Simulation summary

| Crystal | Space group | System | Functional | Remark | Result |
|---|---|---|---|---|---|
| ordered In0.5Ga0.5BN2 | I-42m, #121 | - | GGA-PBEsol | - | ε(0) 13.6 |
| In2AlN3 | P3m1, #156 | +1% [0001] uniaxial strain | r²SCAN | - | reciprocal of the direction-averaged inverse hole effective mass 0.339 m0 |
| Mo2IrO6 | P-3m1 | at 2.5 GPa | r2SCAN+SOC | not the ground state | DOS within ~0.2 eV of E_F 0.181 states/eV per atom; max. atomic spin moment m_s 1.779 μ_B; largest orbital moment magnitude on any atom 0.057 μ_B |
| TiNbAl6 | Cmme, #67 | pressure: 2 GPa | LDA (VWN) | - | DOS within ~0.4 eV of E_F 0.313 states/eV per atom |
| CaLi4P2 | R-3m, #166 | - | HSE | - | theoretical smallest direct gap 2.815 eV; median of the energy distribution of optical transitions 4.962 eV |
| Hg2Cd6S7Se | P3m1 | +2% biaxial strain in the (11-20) plane | GGA-PBEsol | - | volume 25.8 Å³ per atom |
| Li2MnGeSe4 | I-42m, #121 | two-up, one-down spin sequence | HSE | - | theoretical bandgap energy 2.32 eV |
| NiCo5Ge3 | P63/mcm | - | PET-OMat-S (machine-learned potential) | - | formation enthalpy -0.13 eV atom⁻¹ |
| C13H16Ru | P-1, #2 | - | r2SCAN+D3(BJ)-ATM | doubtful: the cell isn't fully relaxed | theoretical smallest direct gap 3.471 eV |
| CsCl-type IrAl | - | uniaxially strained by +1.5% along [001], zero transverse strain | HSE | doubtful | Fermi-surface average of v_F 7.971 10⁵ m/s |
| Ti6CoS2 | P-62m, #189 | - | LDA | - | DOS within ~0.2 eV of E_F 0.725 states/eV per atom |
| MnFe6 | C2/m, #12 | +2% [010] uniaxial strain | GGA-PBEsol | not the ground state; doubtful | d_max from Fe to its first coordination shell 2.460 Å; mean strain normal to the load axis -0.324 % |